Simulation summary

PBEsol predicts that neutral Te on the Bi site (Te_Bi) in Pt2BiTe3 (platinum bismuth telluride) [P-3m1] (36-atom cell, from the pure elements) has a defect formation energy of -0.32 eV.
LDA predicts that Ir on the Pt site (Ir_Pt) (4-fold site) in Ca2Pt3AlSi4 (calcium platinum aluminum silicide) [C222] (1 in 9) has a density of states within about 0.4 eV of the Fermi level of 0.387 states/eV per atom.
PBEsol predicts that Al on the Mg site (Al_Mg) (site 3 of 4) in Mg-Pd-Sn compound Mg4Pd5Sn6 [Cm] (1 in 12) has a density of states within about 0.4 eV of the Fermi level of 0.387 states/eV per atom.
r²SCAN+D3(BJ) gives the (100) surface of Y-Sc-In compound Y2ScIn2 [P4/mbm] (15.6 Å film) a density of states within about 0.2 eV of the Fermi level of 0.925 states/eV per atom.
optB88-vdW predicts that Ge substituting for N in LiBeN [P21/c] (1 in 16) has a net spin moment of the cell of 1 μB and a largest spin moment on one atom of 0.282 μB.
r2SCAN predicts that the (100) surface of CaNi2O5 (calcium nickel oxide) [Pmmn] (7.2 Å film) has a mean distance to the nearest neighbour of 1.748 Å, a distance between the film's outermost nuclei of 6.075 Å and a shortest distance between two atoms of 1.419 Å.
LDA predicts that the Co-Ag-Sn compound Co2AgSn4 [R-3m] has a density of states within about 0.2 eV of the Fermi level of 0.550 states/eV per atom.
BEEF-vdW gives the (010) surface of Ru-Ir-Co compound RuIrCo3 [Imm2] (3.5 Å film) a density of states within about 0.2 eV of the Fermi level of 1.543 states/eV per atom, a spin polarisation near the Fermi level of -25.39 % and a largest spin moment on one atom of 1.631 μB.